DFT results

At the r²SCAN level, CaCu2SiSeS3 (Cm) shows an incompressibility of 66 GPa.

At the HSE06 level, GdV2O4 (Pnma) shows a computed smallest direct gap of 0.80 eV and a computed band gap including spin-orbit coupling of 0.76 eV.

At the r²SCAN level, a (110)-oriented Cu2HgSiSe2S2 surface (C2) shows a surface formation energy of 0.4 J m-2.

According to G₀W₀@r2SCAN, Zn2VN3 (Cmc21) has a computed minimum direct gap minus fundamental gap from G0W0, excluding exciton binding of 0.21 eV.

According to r²SCAN, CaPb2RuO6 (P21/c) has a net magnetization of 0.2 μ_B/atom.

At the r2SCAN+rVV10 level, La7Pb3O2 (Cmmm) shows a formation energy per atom of -1.5 eV atom⁻¹.

According to r2SCAN+rVV10, HoAsO4 (I41/a) has an incompressibility of 174 GPa.

At the Boltzmann equation in the hybrid HSE06 level, BaCuTe2 (P21/c) (temperature: 300, grain: 50) shows a mean relative phonon linewidth at 300 K (BTE, HSE06) of 22.20 %.

According to r²SCAN, Y6Ir2O (C2/m) has a G of 29 GPa and a Young's modulus of 75 GPa.

At the r²SCAN level, Th2N2Te (I4/mmm) shows a lattice contribution to the thermal conductivity along a at 300 K (Boltzmann transport, r2SCAN functional) of 14.46 W/m·K, a lattice thermal conductivity along the b axis at 300 K (BTE, r2SCAN) of 14.46 W/m·K, a c-axis κ_lat at 300 K from first-principles Boltzmann transport (r²SCAN) of 2.85 W/m·K, a MFP below which phonons contribute 50% of κ_lat at 300 K (r²SCAN, BTE) of 20.6 nm, a directionally averaged lattice thermal conductivity κl at 300 K for a monoisotopic composition (Peierls–Boltzmann equation, r2SCAN) of 10.71 W/m·K and a proportion of heat-carrying phonon scattering due to four-phonon interactions in an r2SCAN BTE calculation at 300 K of 14.0 %.

At the r2SCAN+rVV10, with HSE06's ε∞ level, Mg3MnSe4 (P-43m) shows a maximum phonon frequency ω_max at Γ (with NAC) of 339 1/cm.

According to r2SCAN+rVV10, from the optical spectrum, Ba2ZnIn7 (P4mm) has a Drude plasma frequency of 4.17 eV.

At the r²SCAN level, Li3DyP2 (P-3m1) shows a density ρ of 4.24 g/cc and an energy relative to competing phases of -3 meV per atom.

According to r²SCAN, K2InSb (Pbcm) has a G of 12 GPa and a Young's modulus of 29 GPa.

At the r²SCAN level, La6ZrO12 (R-3) shows a maximum local magnetic moment of 0.30 μ_B, a μ0M of 0.07 T, an absolute DOS spin polarization at EF of 99 % and a min(E_non-FM) − EFM of 13 meV per magnetic atom.

At the Boltzmann equation in r2SCAN level, Sr4SnO6 (R-3c) shows a r2SCAN BTE coherent share of κ_lat at 300 K of 12.47 %, a κL,max/κL,min at 300 K (r2SCAN, BTE) of 1.56, a lattice thermal conductivity along the least conductive direction at 300 K (r2SCAN) of 3.02 W/m·K, a mean relative spectral width of the phonon modes at 300 K from Boltzmann transport theory at the r²SCAN level of 2.38 % and a BTE-calculated mean phonon thermal conductivity κph at 300 K using the r²SCAN functional of 3.58 W/m·K.

At the HSE06, on the structure from r2SCAN+U level, PtVO4 (I41md) shows a high-frequency dielectric constant (HSE06) of 8.11.

According to r²SCAN, a (201)-oriented Sc4Sb3S surface (Cmmm) has a surface formation energy of 0.5 J m-2.

At the r²SCAN level, Dy3GaO6 (Cmc21) (remark: 4f levels left out) shows a computed energy band gap of 4.3 eV.

According to r²SCAN, tetragonal Mo2B (I4/mcm) has a transport spin polarisation Pt (negative for minority spin) of 0.00 %, a lowest plasma frequency ωp along any direction of 5.54 eV, a max. eigenvalue of the ωp tensor of 6.21 eV, a product of bulk resistivity and electron mean free path of 7.9 10⁻¹⁶ Ω m², a resistivity–mean free path product along the most favorable axis of 6.6 10⁻¹⁶ Ω m² and a resistivity × electron MFP, worst axis of 8.7 10⁻¹⁶ Ω m².

According to r²SCAN, Ta3GaSi (Cmmm) has a density ρ of 13.30 g/cc, an energy relative to competing phases of 22 meV per atom, an atomisation energy per atom of 6.80 eV atom⁻¹ and a DOS(EF) of 0.29 per eV per atom.

At the HSE06 level, Sr6YAl(BO3)6 (R-3) shows a computed energy band gap of 6.8 eV.

At the r²SCAN level, Hf2Ta2Rh (I4/mmm) shows a G of 64 GPa and a Young's modulus of 171 GPa.

At the Boltzmann equation in r2SCAN level, Sr2Sn (Pnma) shows a r2SCAN BTE coherent share of κ_lat at 300 K of 11.88 %, a κL,max/κL,min at 300 K (r2SCAN, BTE) of 1.06, a lattice thermal conductivity along the least conductive direction at 300 K (BTE, r2SCAN) of 1.02 W/m·K, a mean relative spectral width of the phonon modes at 300 K from Boltzmann transport theory at the r²SCAN level of 2.04 %, a BTE-calculated mean phonon thermal conductivity κph at 300 K using the r²SCAN functional of 1.06 W/m·K and an average lattice thermal conductivity at 300 K for a grain size of 20 nm (r2SCAN) of 0.656 W/m·K.

According to BSE on r2SCAN, hexagonal YGaO3 (P63cm) has a X-ray linear dichroism (XLD) at the oxygen K edge of 1.26 Mb and a BSE core-exciton binding energy of the first O K-edge peak of -0.8 eV.

At the r²SCAN level, D03 NdMg3 shows a resistivity ρ at 300 K of 19 μΩ cm.

At the r2SCAN with the gap of HSE06, with independent particles level, YMoN3 (C2/c) shows a maximum principal long-wavelength index of refraction of 2.73 and a Wemple–DiDomenico oscillator energy of 5.6 eV.

According to r2SCAN, with independent particles, SmPdSb2 (P4/nmm) has an extinction coefficient k of the film at 365 nm of 2.48 and a n_film(365 nm) of 2.16.

According to Boltzmann equation in the hybrid HSE06, Li2VF5 (C2/c) has a mean relative phonon linewidth at 300 K (BTE, HSE06) of 11.21 %.

According to r2SCAN+D4, Sb4S3 (Pnma) has an incompressibility of 10 GPa.

At the r²SCAN level, a (341)-oriented TaMo4 surface (I4/m) shows a surface formation energy of 3.2 J m-2.

According to r²SCAN, SrZnOTe (P63mc) has a net magnetization of 0.0 μ_B/atom.